[r2SCAN] Mg-Zn compound Mg5Zn3 (Cmmm): average volume per atom = 18.5 Å^3/atom
[HSE06] Ba-Cu-Pd-Zn compound Ba8Cu3Pd3Zn2 (P1): formation energy from the elements = -0.31 eV/atom